Computed values

[GGA-PBE] ordered Zn0.5Hg0.5S0.75Se0.25 (Pmm2), uniaxially strained by +1.6% along [100]: maximum first-shell bond length around selenium = 2.675 Å, average strain perpendicular to the loading direction = -0.508 %
[r2SCAN meta-GGA] Ag1 Lu1 Se2 (P212121), uniaxially strained by +2.4% along [100]: maximum first-shell bond length around selenium = 2.847 Å
[GGA-PBE] ordered Hg0.6Zn0.2Cd0.2Se0.2Te0.8 (Cm), (010) biaxial strain, ε = +0.8%: maximum first-shell bond length around selenium = 2.751 Å, relative change in the (010) interplanar spacing = -0.647 %
[PBE+D3(BJ)] ordered Hf0.75Zr0.25Se2 (C2/m), (100) biaxial strain, ε = -2.4%: maximum first-shell bond length around selenium = 2.668 Å, relative change in the (100) interplanar spacing = 0.877 %
[rev-vdW-DF2] ordered Sn0.25Ge0.75Se0.75Te0.25 (Pm), (001) biaxial strain, ε = -3%: maximum first-shell bond length around selenium = 2.932 Å, relative change in the (001) interplanar spacing = 2.077 %
[rev-vdW-DF2] ordered Sn0.25Ge0.75S0.25Se0.75 (Pm), uniaxially strained by +1.5% along [001]: maximum first-shell bond length around selenium = 2.840 Å, average strain perpendicular to the loading direction = -0.257 %
[GGA-PBEsol] Cd3 Pb1 S2 Se2 (Cm), (100) biaxial strain, ε = +2%: maximum first-shell bond length around selenium = 2.885 Å, relative change in the (100) interplanar spacing = -2.576 %
[PBE+D3(BJ)] ZrMoSe2Te2 (Cm), +1% uniaxial strain along [001]: maximum first-shell bond length around selenium = 2.639 Å, average strain perpendicular to the loading direction = -0.268 %
[PBE+D3(BJ)] Hf1 S2 Se2 Sn1 (Pm), at 3 GPa: maximum first-shell bond length around selenium = 2.695 Å, volumetric change = -7.150 %
[GGA-PBE] monoclinic Cr3Se4 (C2/m), uniaxially strained by +1% along [010]: maximum first-shell bond length around selenium = 2.662 Å, average strain perpendicular to the loading direction = -0.284 %
[GGA-PBEsol] ordered PdTe0.5Se1.5 (P21), (010) biaxial strain, ε = +1.6%: maximum first-shell bond length around selenium = 2.689 Å, relative change in the (010) interplanar spacing = -1.638 %
[GGA-PBE] Se5 Te1 (C2), at 3 GPa: maximum first-shell bond length around selenium = 2.678 Å, volumetric change = -15.54 %
[PBE+D3(BJ)] Mo3 Nb1 S3 Se2 Te3 (Pm), uniaxially strained by +1.5% along [100]: maximum first-shell bond length around selenium = 2.556 Å, average strain perpendicular to the loading direction = -0.257 %
[PBE+D3(BJ)] ordered WSe0.25Te1.75 (Pm), (001) biaxial strain, ε = +1.5%: maximum first-shell bond length around selenium = 2.717 Å, relative change in the (001) interplanar spacing = -1.767 %
[r2SCAN meta-GGA] ordered CdSe0.5S0.25Te0.25 (Pmm2), uniaxially strained by +1.5% along [100]: maximum first-shell bond length around selenium = 2.675 Å, average strain perpendicular to the loading direction = -0.546 %
[GGA-PBEsol] Nb2 Se8 Ti1 V1 (C2/m), (001) biaxial strain, ε = +1.5%: maximum first-shell bond length around selenium = 2.578 Å, relative change in the (001) interplanar spacing = -0.757 %